ωB97M-V//ωB97X-D3(BJ) gives gaseous AlBr3(CO) (name: tribromo(carbonyl)aluminium) a Br 4p share of the orbital emptied by vertical ionization of 100 % and a root-mean-square radius of the orbital emptied by vertical ionization of 2.5 Å. DFT-r2SCAN predicts that N on O's site with added F near the interface of amorphous Al2O3 on amorphous InGaZnO4 (0.2 Å into the amorphous InGaZnO4 from interface 1) (remark: one site in one model; includes a wider rearrangement of the stack; its depth differs with its charge; not checked against measurements) has a passivation reaction energy (negative if exothermic) exchanging atoms with F2 molecules (Fermi level at mid-gap of amorphous InGaZnO4) of -4.74 eV and a passivation reaction energy (negative if exothermic) from HF, releasing 1/2 H2 (Fermi level at mid-gap of amorphous InGaZnO4) of -1.92 eV. ωB97M-V//ωB97X-D3(BJ) predicts that the dissociation of NbOBr2⁻ into NbBr2⁻ and O in the gas phase (remark: not checked against measurements; a ground state's spin is unsure) has a dissociation energy at 0 K of 7.92 eV. RPBE//rev-vdW-DF2 predicts that the loss of one O atom from adsorbed CH3C(N)CHO to the Cu(111) surface, leaving CH3C(CH)N* and O* has an activation barrier from the adsorbed reactant of 2.30 eV. B2GP-PLYP-D3(BJ)//ωB97X-D3(BJ) gives the gas-phase dissociation Zr(CH2Ph)Cl3 → Zr(CH2Ph)Cl2 + Cl (remark: not checked against measurements) a bond dissociation energy at 0 K of 4.84 eV. r2SCAN + Landauer transport predicts that the fcc Cu(111) / Nb-terminated A15 Nb3Al(001) junction (written bottom/top, 15:3 surface unit cells matched, mismatch strain up to 1.7%, each crystal twisted by 16° from the previous one (close-packed rows)) (remark: this method missed its lab check on sharp joins of pure metals; an idealized interface; may not be converged) has a specific resistance of 1.29 fΩ m², a mean electron reflection probability (incident from the lower Cu) of 61.5 %, a mean electron reflection probability (incident from the upper Nb3Al) of 49.5 % and a Landauer conductance per area of 0.4296 ×10¹⁵ S/m². transition-state theory on optB88-vdW//r2SCAN+rVV10 gives the reaction BuSH → C4H8* + HS* + H* (in which further bonds part too; BuSH = butanethiol) on clean CoSi2(111) surface with Si-Co-Si trilayer termination (1.10 nm² supercell, gas pressure 10 Pa) (remark: r2SCAN+rVV10 missed its lab check on sticking probabilities; a structure isn't fully relaxed; with estimated vibrations) a log10 of the rate constant of the reaction from the adsorbed state in s⁻¹ (250 °C) of 4.1. B3LYP-D4/C-PCM with no outer waters predicts that the aqueous species Ru(HCO3)(OH)(H2O)4⁺ (octahedral, doublet, ligand bound by 1 O, protonated at O; ligand, in any protonation state: carbonate) has a bond length from Ru to the ligand's O of 2.024 Å, a bond length from Ru to hydroxide of 1.919 Å, a shortest bond length from Ru to water of 2.090 Å and a longest bond length from Ru to water of 2.133 Å. r2SCAN+rVV10 predicts that the etch step *IrCl3 + *Cl → IrCl4(g) (the Ir is an adatom, and takes Cl from the terrace) on Ir(111) with 3.9 Cl per nm² on its terrace (1.02 nm² cell) has a zero-point correction to the activation barrier of 0.00 eV. rev-vdW-DF2//r2SCAN+rVV10 gives the reaction TiCl4 → TiCl3* + Cl* at a full inhibitor layer of acetylacetone (enol) (bound by Hacac → C5H7O2* + ½ H2; 2.5 per nm²) on Ru(0001) (clean surface) (1.57 nm² periodic slab model) (remark: not checked against measurements; other bonds change too; the inhibitors move aside, over an unknown barrier) a reaction energy (from the separated reactants to the adsorbed products) of -0.94 eV. r2SCAN+rVV10 predicts that the reaction GeH4(g) + H* → GeH3* + H2(g) (exchange with a surface group; the two bonds swap partners) at a surface Si atom on H/Si(001)-(2×1) with ε∥ = −3.0% (2.22 nm² simulation cell) has a Ge-Si distance at the transition state (a bond that the reaction forms) of 2.82 Å, a H-H distance at the transition state (a bond that the reaction forms) of 1.15 Å, a Ge-H distance at the transition state (a bond that the reaction breaks) of 1.84 Å, a Si-H distance at the transition state (a bond that the reaction breaks) of 1.69 Å and a lower bound on the transition state's imaginary frequency of 1362 cm-1. ωB97M-V without VV10//ωB97X-D3(BJ) gives gaseous Al(iPr)Cl (name: chloro(isopropyl)aluminium) a dipole moment of 2.24 D. DFT-r2SCAN gives a Ga atom (with a share of the trapped electrons; neighbours O at 1.86, 1.90 and 1.96 Å; nearest metal In at 2.72 Å; 3.88 Å from the defect) at interstitial H (charge -1; as a hydroxyl; nearest metals Zn at 2.4 Å, In at 2.5 Å, In at 2.5 Å, In at 2.6 Å and In at 2.9 Å) in a-In–Ga–Zn–O with cation ratio In:Ga:Zn = 2:3:1 (remark: such values missed their lab check; a learned potential made the glass; metals trap two of the electrons, and in HSE06 such forms are almost never as stable as charge +1; includes a lasting rearrangement of the glass) a quadrupole coupling C_Q of ⁷¹Ga of -15.7 MHz and a field-gradient asymmetry η of 0.79. DFT-HSE06 predicts that polar orthorhombic (Pca21) ZrO2 with Al on 3.12% of the cation sites, Sc on 3.12% of the cation sites and compensating vacancies on 1.56% of the O sites (stress-free, one quasi-random Zr30AlScO63 cell) (remark: not checked against measurements) has a calculated band gap (counting any defect levels) of 5.14 eV. ωB97M-V/C-PCM//B3LYP-D4 predicts that the aqueous cleavage of the Si-N bond of SiF3-NHSiH3 (a cluster model of silicon nitride) by water (helped by NH3) (3 further explicit waters, etchant at 1 mol/L, associative path) (remark: this method missed its lab check) has a Gibbs energy of the reactant complex relative to the separated reactants (25 °C) of 30.3 kJ/mol, a Gibbs energy of the first intermediate relative to the separated reactants (adduct, 25 °C) of 12.6 kJ/mol, a Gibbs energy of the second intermediate relative to the separated reactants (adduct, 25 °C) of -30.5 kJ/mol, a Gibbs energy of the third transition state relative to the separated reactants (H transfer, 25 °C) of -1.0 kJ/mol, a Gibbs energy of the third intermediate relative to the separated reactants (adduct, 25 °C) of -9.5 kJ/mol and a Gibbs energy of the fourth intermediate relative to the separated reactants (adduct, 25 °C) of -0.5 kJ/mol. rev-vdW-DF2//r2SCAN+rVV10 predicts that the reaction O-H* + Sn(tBu)(NMe2)3 → O-Sn(tBu)(NMe2)2* + HNMe2 (first ligand exchange) on OH-terminated α-cristobalite SiO2(101), 4.9 single SiOH/nm² (1.63 nm² simulation cell) (remark: not checked against measurements) has an adsorption energy before reaction (negative if bound) of -1.31 eV, a reaction energy (from the separated reactants to the separated products) of -1.46 eV, a reaction energy (from the separated reactants to the separated products, at the best site found) of -1.59 eV, a reaction energy (from the separated reactants to the adsorbed products, before desorption) of -1.78 eV and a desorption energy of the gaseous product of 0.32 eV. harmonic transition-state theory on r2SCAN+rVV10//rev-vdW-DF2 predicts that the reaction Mo(CH2CHCHCH2)(CH2CHCCH2)* → Mo(CH2CHCHCH2)* + CH2CHCCH2* on Mo(110) (remark: the same calculation in rev-vdW-DF2 missed its lab check on barriers; the barrier may be far too high, as the path may not begin at the reactant's lowest pose) has a log10 of the forward rate constant in s⁻¹ (200 °C) of -0.1, a log10 of the forward rate constant in s⁻¹ (300 °C) of 2.4, a log10 of the forward rate constant in s⁻¹ (400 °C) of 4.2 and a log10 of the backward rate constant in s⁻¹ (300 °C, per site at unit coverages) of -1.2. r2SCAN + Boltzmann transport with a constant mean free path predicts that HfMoP in P-62m (DFT-r2SCAN optimised crystal structure) (remark: this method missed its lab check; the mean Hall coefficient's sign depends on the scattering that is assumed; the bands' parts of the mean Hall coefficient nearly cancel, so unequal scattering could change even its sign; so anisotropic that a polycrystal's value can lie far from the mean) has an ordinary weak-field Hall coefficient at 295 K (negative if electron-like) (field along a) of 6.27 ×10⁻¹⁰ m³/C, an ordinary weak-field Hall coefficient at 295 K (negative if electron-like) (field along c) of -6.53 ×10⁻¹⁰ m³/C and an ordinary weak-field Hall coefficient at 295 K (negative if electron-like) (averaged over directions) of 2.00 ×10⁻¹⁰ m³/C. HSE06 on r2SCAN geometries predicts that a Ga atom (bonded to 4 O; 2.70 Å from the defect) at interstitial H (charge -1; as H on metal; nearest metals Ga at 1.6 Å, Zn at 1.9 Å, Zn at 2.6 Å, Ga at 2.7 Å and Ga at 3.1 Å) in a-In–Ga–Zn–O with cation ratio In:Ga:Zn = 1:3:6 (remark: such values missed their lab check; a learned potential made the glass; usually not the lowest form at this charge) has a quadrupole coupling C_Q of ⁷¹Ga of -10.7 MHz. HSE06-D3(BJ) on r2SCAN+rVV10 geometries gives a single H2S molecule on free-standing 1L h-BN with a triangular N-centred four-atom vacancy whose 6 edge atoms are replaced by O (TS geometry for crossing the membrane) a calculated gap between the filled and empty levels at Γ (in a periodic sheet of 68 atoms) of 4.02 eV. PBE0-D3(BJ)//ωB97X-D3(BJ) predicts that electron-impact ion-pair formation from gas-phase ReOF5 giving ReF5⁺ and O⁻ (remark: not checked against measurements) has a thermochemical threshold energy at 0 K of 13.68 eV. CCSD(T)//PBE0-D3(BJ) gives the gas-phase reaction Zn(OMe)2 + HF → ZnF(OMe) + MeOH (remark: not checked against measurements; the saddle lies below the separated products; the reactants first form a complex; the barrier from the reactants' complex may be much higher) an activation enthalpy at 298 K (one step, from separated reactants) of -50.9 kJ/mol. PBEsol + dilute-defect thermodynamics with r2SCAN vibrations predicts that interstitial Al in Al3Ti in I4/mmm (Al-Al dumbbell on Al's site, oriented about ⟨001⟩, D022 structure) (remark: not checked against measurements) has a log10 of the equilibrium concentration per lattice site at 400 °C (stoichiometric crystal) of -16.6, a log10 of the equilibrium concentration per lattice site at 400 °C (0.2 at.% excess Al) of -15.0 and a log10 of the equilibrium concentration per lattice site at 400 °C (0.2 at.% excess Ti) of -18.3. r2SCAN-D4//ωB97X-D3(BJ) gives gaseous GaMeCl (name: chloro(methyl)gallium) (remark: not checked against measurements) a vertical ionization energy of 8.18 eV, an adiabatic ionization energy of 7.09 eV, a vertical electron affinity of 1.26 eV, an adiabatic electron affinity of 1.75 eV and an anion vertical detachment energy of 2.11 eV.